DFT results

orthorhombic Ca2Mg2Zn [Cmc21, orthorhombic] was studied in DFT (r2SCAN), where its imaginary part of the dielectric constant due to interband transitions at 0.5 eV equals 96, its imaginary part of the dielectric constant due to interband transitions at 0.75 eV equals 78, its imaginary part of the dielectric constant due to interband transitions at 1 eV equals 46, its imaginary part of the dielectric constant due to interband transitions at 1.25 eV equals 32, its imaginary part of the dielectric constant due to interband transitions at 1.5 eV equals 22 and its imaginary part of the dielectric constant due to interband transitions at 2 eV equals 9.9. orthorhombic MnSc2PuO8 [Cmmm, orthorhombic] was studied in DFT (r2SCAN), where its dNN(Mn–O) equals 1.89 angstrom, its dNN(Pu–O) equals 2.00 angstrom and its dNN(Sc–O) equals 2.02 angstrom. Mn3FeNb8O24 [P2] was studied in r²SCAN+U, where its Fe magnetic moment equals -3.49 Bohr magnetons. Within r²SCAN+rVV10, Cs3Tb2Br9 [R-3c] is found to have a G of 7.8 GPa, a Young's modulus of 20.3 GPa, a Poisson's ratio σ of 0.29, a mass density of 4.71 g/cm³, a bulk modulus (K) of 16.2 GPa and a universal anisotropy index A^U of 0.48. Within DFT (r2SCAN), orthorhombic RbLiZrS3 [Cmcm, orthorhombic] is found to have an E above hull of 0.0 meV per atom, a cohesive energy (E_coh) of 4.55 eV atom⁻¹ and a mass density of 3.34 g/cm³. Within r²SCAN+rVV10, monoclinic V3O2Te4 [C2/m, monoclinic] (remark: metallic, and in good metals electrons carry most of the heat) is found to have a bulk-to-shear modulus ratio of 2.08, a vl of 2.96 km/s, a shear wave velocity of 1.60 km/s, a vm of 1.79 km/s, a Debye temperature (ΘD) of 185 K and a minimum lattice thermal conductivity of 0.42 W/m·K. monoclinic MgFeSnF6 [C2, monoclinic] was studied in r²SCAN+U, where its effective hole mass 8° away from the [10−1] direction equals 16 m_e and its mh* along b equals 34 m_e. monoclinic Cu2NiF6 [C2/m, monoclinic] was studied in r²SCAN+U shifted to the HSE06 gap, where its long-wavelength limit of the optical refractive index n∞ equals 1.57, its electronic dielectric constant equals 2.45, its real refractive index (589 nm) equals 1.58, its Δn (long-wavelength limit) equals 0.094, its birefringence at 589 nm equals 0.102 and its Abbe number equals 49.